Computed values

* orthorhombic Pd5In2Ge(100) (Pbam), 8.4 Å thick: HSE work function 4.51 eV
* tetragonal Pt4Ag(101) (I4/m), 9.9 Å thick: GGA-PBEsol surface energy 2.22 J/m2